Compound & Case & Functional & Remark & Result \\
\hline
polar orthorhombic (Pca21) Hf0.5Zr0.5O2 with Ho on 6.25% of the cation sites and compensating vacancies on 1.56% of the O sites & stress-free, one quasi-random Hf15Zr15Ho2O63 cell, uniform polarization reversal with oxygen crossing the cation planes, through Pbcm & PBEsol & not checked against measurements & switching barrier 148.4 meV per formula unit; energy of the reversed state relative to the start, with the dopants left in place 3.3 meV per formula unit; spontaneous polarization (half the charge switched along c) 66.3 μC/cm² \\
m-HfO2 & Sr–Li defect pair (Sr(Hf)–Li(i)), charge 0, spin 1/2, about C1 symmetry, nucleus: Hf with 7 O at 2.02 to 2.21 Å, 2.2 Å from the atom with the most spin & PBEsol on HSE06 geometries & this charge is never the stable one & net spin on the atom (in its Voronoi cell) -0.003 electrons \\
amorphous mixed oxide of indium, gallium and zinc in the atomic proportions 5:1:6 & O atom (bonded to 2 In and 2 Zn; 3.52 Å from the defect) at interstitial H (charge +1; as a hydroxyl; nearest metals Zn at 2.4 Å, In at 2.5 Å, In at 2.6 Å, In at 2.7 Å and In at 3.0 Å) & r2SCAN & not checked against measurements; a learned potential made the glass; the structure isn't a minimum in HSE06; without the cell's charged background, about 0.2 eV higher per unit of positive charge; with the core hole its sign may differ & initial-state O 1s binding-energy shift (relative to its element's mean in the defect-free film) -0.02 eV; initial-state O 1s binding-energy shift (relative to the same atom without the defect) 0.12 eV \\
amorphous Al2O3 layer between (001)-oriented TaN electrodes & Ta atom (bonded to 1 O at 1.90 Å and 5 N at 2.11 to 2.29 Å; in the electrode's outer plane) in a stack & LAK ΔSCF on r²SCAN geometries & atoms' shifts narrowly missed their lab check; one small model of the interface; the stack has a lower, rebuilt form & difference of the Ta 4f binding energy from that of gaseous TaF5 (the solid's counted from the Fermi level, and the gas's from the vacuum level) -10.81 eV; core-level Ta 4f binding-energy shift (relative to the mean line inside the electrode) 0.87 eV \\